Simulation summary

formula; symmetry; method; DOS effective mass md* of the conduction band [mₑ]; effective density of states in the conduction band at 300 K [per cm³]; energy separation to the next conduction band of the same spin [eV]; ΔE from CBM to opposite-spin CBM [eV]; effective hole mass [mₑ]; hole density-of-states effective mass [mₑ]
H₄NO₇P₂V; P2₁/c; r²SCAN+U; 6.0; 3.7e+20; 0.00; 1.28; 36; 14